PbSnGe2 (P3m1, No. 156) | GGA-PBE | atomic volume: 31.7 Å³/atom
hcp elemental iron | GGA-PBE (remark: doubtful) | ρ_calc: 9.124 g cm⁻³ | nearest-neighbor distance averaged over all atoms: 2.405 Å | unit cell dimension a: 2.458 Å | c lattice constant: 3.884 Å | average distance from the Fe site to its 12 nearest neighbors: 2.432 Å [expt.: Fe (Im-3m): density = 7.8 g/cm³ (99.98% pure)]
Y2ScGaN4 (R-3m) | PBE0 | computed minimum direct energy gap: 3.128 eV
SnW3S6Se2 (Pm, No. 6), (001) biaxial strain, ε = +1% | GFN1-xTB (tight binding) | average DOS within approximately ±0.4 eV of the Fermi level: 0.175 states/eV per atom
TiSrSi2 (Pmc21, No. 26) | GGA-PBEsol | longest center-to-vertex distance in the Si coordination polyhedron: 2.626 Å
Al6N5As (P3m1) | GGA-PBEsol | ρ_calc: 3.464 g cm⁻³ | nearest-neighbor distance averaged over all atoms: 1.937 Å | unit cell dimension a: 3.073 Å | c lattice constant: 17.99 Å | average distance from the As site to its 4 nearest neighbors: 2.940 Å
IrLaGe (I41md, No. 109), +1.6% strain applied along the [001] axis | r²SCAN | mean lateral strain ε_lat: -0.723 %
ZnK4P2 (R-3m, No. 166), shear strain of +4.5% between the [0001] and [1-100] directions | GGA-PBE (remark: doubtful) | hole effective mass (harmonic mean over directions): 2.507 mₑ
SnPbRb2I6 (P4/mmm, No. 123) | GGA-PBE | atomic volume: 50.9 Å³/atom
SnHfSr2O6 (P4/m, No. 83) | r²SCAN | hole effective mass (harmonic mean over directions): 1.138 mₑ
AgP2BiSe6, sheet | HSE06@PBE (remark: doubtful) | ionization potential (IP): 6.36 eV
VCoMg2O6 (P21/m, No. 11) | PBE+U | atomic volume: 9.4 Å³/atom
Mo3WS6Se2 (Pm, No. 6), +1% [010] uniaxial strain, lateral dimensions fixed | GW (G0W0@PBE) | computed minimum direct energy gap: 1.908 eV
Ga2InBiO6 (R-3, No. 148), ordered R-3 structure with 0% unlike-atom pairs | HSE06@PBE | computed electronic band gap: 3.97 eV
ZnNa2SiSe4 (P-3m1, No. 164) | MACE-MPA-0 (machine-learned potential) (remark: doubtful: it includes the strain energy of another functional's geometry) | enthalpy of formation: -0.35 eV atom⁻¹
W2ZrN3 (P-3m1, No. 164) | PET-OMat-S (machine-learned potential) | atomic volume: 10.9 Å³/atom
MnHg2Te3 (Cm) | r²SCAN | magnetization M: 0.00 Bohr magnetons per atom
Zn2Sn2SSe3 (Pm, No. 6), 2 GPa | PBE0@PBE | computed minimum direct energy gap: 2.248 eV
SnPtS4, sheet, +1.2% biaxial strain in its plane | GGA-PBE | ionization potential (IP): 6.06 eV
Cr2ScLaO6 (R3, No. 146), 5 GPa | LDA+U (remark: doubtful) | hole effective mass (harmonic mean over directions): 3.784 mₑ
M'-yttrium orthotantalate (P2/c, No. 13), +1% strain applied along the [010] axis | GGA-PBE | strain energy: 0.277 meV atom⁻¹ | uniaxial stress (tension positive): 0.942 GPa
NiCoPI (P3m1, No. 156) | GGA-PBEsol | average DOS within approximately ±0.2 eV of the Fermi level: 0.734 states/eV per atom | average band velocity magnitude at EF: 2.964 10⁵ m/s
SmFe2Pb2 (I4/mmm) | GGA-PBEsol | average DOS within approximately ±0.2 eV of the Fermi level: 2.436 states/eV per atom | spin polarization around the Fermi energy: 71.73 % | maximum local spin moment: 5.468 μB
Au14Mn7Dy9 (I4mm, No. 107) | GGA-PBE | atomic volume: 21.2 Å³/atom